{"formula": "Cs1 Ga1 Te2", "sg": "C2/m, No. 12", "xc": "a fit to the RPA's screening (on r²SCAN's bands)", "inverse range of the dielectric screening [Å⁻¹]": 1.11}